Task: estimate the PBEsol+DMFT result for Ti6Ni2N (C2/m).
Answer: largest lasting moment of a d shell in the paramagnet 0.199 μB, largest instantaneous moment of a d shell 1.683 μB and mass enhancement of the quasiparticles 1.246

Task: estimate the BEEF-vdW result for a neutral Cl vacancy ($\mathrm{V_{Cl}}$) in Ba$_{3}$SiCl$_{2}$ (Immm) (calculated in a cell of 30 atoms).
Answer: net spin moment of the cell 1.06 μB and largest spin moment on one atom 0.018 μB

Task: estimate the PET-OMat-S (machine-learned potential) result for Li at the vanadium position ($\mathrm{Li_{V}}$) in C15 TaV$_{2}$ (1 out of 16).
Answer: substitution energy 2.13 eV

Task: estimate the BEEF-vdW result for a (100) slab of Cr$_{5}$Mn (slab thickness ca. 13 Å, Miller indices {100} in the underlying cubic lattice, Mo substitution at the outermost Cr positions).
Answer: work function 4.76 eV

Task: estimate the DFT-HSE06 result for a neutral vanadium vacancy ($\mathrm{Vac_{V}}$) in Nb$_{4}$VC$_{2}$N$_{3}$ (Amm2) (50-atom cell, chemical potentials of the pure elements) (remark: doubtful: it includes the strain energy of another functional's geometry).
Answer: defect formation energy 4.80 eV

Task: estimate the DFT-PBEsol result for Ru at the Ag position ($\mathrm{Ru_{Ag}}$) in silver aluminum oxide (AgAlO$_{2}$) (Pna2$_{1}$) (1 out of 8) (remark: doubtful: the moment doesn't fit the electron count, so bands are partly filled on this k-mesh).
Answer: net spin moment of the cell 3.59 μB and largest spin moment on one atom 2.413 μB

Q: What does DFT-HSE06 give for the (001) face of CoCr$_{2}$Te$_{4}$ (C2/m) (11.6 Å thick)?
A: The density of states within about 0.2 eV of the Fermi level is 0.308 states/eV per atom, the spin polarisation near the Fermi level is 64.80 % and the largest spin moment on one atom is 3.650 μB.

Task: estimate the DFT-HSE06 result for a neutral Al vacancy ($\mathrm{Vac_{Al}}$) (12-fold site) in ScV$_{4}$Al$_{8}$ (I4/mmm) (calculated in a cell of 26 atoms).
Answer: density of states within about 0.4 eV of the Fermi level 0.436 states/eV per atom

Q: What does DFT-HSE06 give for the (001) face of ScNiAl$_{2}$ (Cmcm) (10.0 Å thick)?
A: The work function is 3.95 eV.

Q: What does HISS give for an atomically thin sheet of ordered Ga$_{0.5}$Al$_{0.5}$Se$_{0.5}$S$_{0.5}$ (P$\bar{3}$m1) (number of layers: 4)?
A: The ionization potential is 6.87 eV.

Q: What does DFT-PBEsol give for the (100) face of PbFCl-type BaFCl (4.4 Å thick)?
A: The ionization potential is 7.26 eV.

Q: What does DFT-r2SCAN give for LaRu$_{2}$GeP (I4mm)?
A: The lattice constant a is 4.178 Å and the lattice constant c is 10.27 Å.

Task: estimate the DFT-PBEsol result for Re at the In position ($\mathrm{Re_{In}}$) in Bi2Te3-type diindium tritelluride (1 out of 14) (remark: doubtful: it includes the strain energy of another functional's geometry).
Answer: substitution energy 1.85 eV

Q: What does MS-B86bl give for the (11-20) surface of BaRh2Zn (R3m) (10.9 Å film)?
A: The density of states within about 0.2 eV of the Fermi level is 1.040 states/eV per atom.

Q: What does DFT-HSE06 give for Cl at the Br position ($\mathrm{Cl_{Br}}$) (3-fold site) in Rb$_{2}$PoBr$_{6}$ (I4/m) (1 out of 24)?
A: The lattice constant a is 7.769 Å, the lattice constant c is 11.43 Å, the mean distance from the doped site to its nearest neighbour is 2.611 Å and the change in volume per atom is -0.536 %.

Q: What does DFT-PBEsol give for B at the C position ($\mathrm{B_{C}}$) in Y$_{4}$CTe$_{2}$ (P$\bar{1}$) (1 out of 5)?
A: The density of states within about 0.4 eV of the Fermi level is 0.711 states/eV per atom.

Q: What does DFT-r2SCAN give for CaAg4Bi (F-43m)?
A: The volume is 21.5 Å³ per atom.

Task: estimate the DFT-HSE06 result for the (010) face of ordered In$_{0.5}$Al$_{0.5}$Se (C2/c) (12.1 Å thick).
Answer: computed band gap 0.94 eV

Task: estimate the DFT-r2SCAN result for Ir at the Sn position ($\mathrm{Ir_{Sn}}$) in stannite CCdTS (I$\bar{4}$2m) (1 out of 4).
Answer: lattice constant a 5.562 Å, lattice constant c 10.75 Å, mean distance from the doped site to its 4 nearest neighbours 2.262 Å and change in volume per atom -1.946 %

Task: estimate the DFT-HSE06 result for a (11-20) film of TiVC2 (about 7 Å thick (on the ordered crystal's own axes), with W for the outermost V).
Answer: computed band gap 0.00 eV

Task: estimate the DFT (LDA) result for MgLi$_{2}$SiSTe$_{3}$ (Cm) (remark: doubtful).
Answer: hole mass (harmonic mean over directions) 0.696 m_e

Q: What does DFT-PBEsol give for the (10$\bar{1}$0) face of Ni$_{2}$CuIn$_{2}$ (P$\bar{3}$m1) (3.6 Å thick)?
A: The work function is 4.16 eV.

Q: What does DFT-PBEsol give for a neutral N vacancy (site 1 of 2) in ScHf5N6 (C2/m) (36-atom cell, from the pure elements) (remark: doubtful)?
A: The defect formation energy is 3.54 eV.

Q: What does AM05 give for Mo substituting for Ti (site 2 of 3) in Ti3WAl2C2 (P3m1) (1 in 12) (remark: doubtful: it includes the strain energy of another functional's geometry)?
A: The substitution energy is 0.76 eV.

Task: estimate the DFT-r2SCAN result for Sb at the Sn position ($\mathrm{Sb_{Sn}}$) in Ag$_{2}$MnSnS$_{4}$ (I$\bar{4}$) (1 out of 4).
Answer: net spin moment of the cell 0.998 μB and largest spin moment on one atom 4.317 μB

Q: What does DFT-r2SCAN give for neutral antisite Au on the Mg sublattice ($\mathrm{Au_{Mg}}$) in Mg$_{2}$Au$_{2}$Ag (P4/mbm) (calculated in a cell of 30 atoms)?
A: The density of states within about 0.4 eV of the Fermi level is 0.279 states/eV per atom.

Q: What does DFT-HSE06 give for Pd at the Co position ($\mathrm{Pd_{Co}}$) in SrLaCoH$_{6}$ (F$\bar{4}$3m) (1 out of 8) (remark: doubtful: the cell isn't fully relaxed)?
A: The density of states within about 0.4 eV of the Fermi level is 0.038 states/eV per atom, the spin polarisation near the Fermi level is 98.52 %, the net spin moment of the cell is 13 μB and the largest spin moment on one atom is 1.639 μB.

Task: estimate the DFT-r2SCAN result for the (11$\bar{2}$0) face of Ti$_{4}$CuAl$_{3}$ (R3m) (7.1 Å thick).
Answer: surface energy 1.64 J/m²

Task: estimate the vdW-DF3-opt2 result for the (11$\bar{2}$0) face of ordered GeSe$_{0.5}$Te$_{0.5}$ (R3m) (6.1 Å thick).
Answer: computed band gap 0.73 eV

Task: estimate the DFT-PBEsol result for the (11-20) surface of Ba2Pt6SiAs (R-3m) (6.7 Å film).
Answer: surface energy 0.97 J/m²

Task: estimate the DFT-HSE06 result for Ru at the Hf position ($\mathrm{Ru_{Hf}}$) (12-fold site) in Hf$_{5}$Te$_{4}$ (I4/m) (1 out of 15).
Answer: density of states within about 0.4 eV of the Fermi level 0.466 states/eV per atom

Task: estimate the DFT-PBEsol result for a neutral C interstitial in AgCu9 (Cmmm) (50-atom cell, Cu-rich).
Answer: defect formation energy 2.26 eV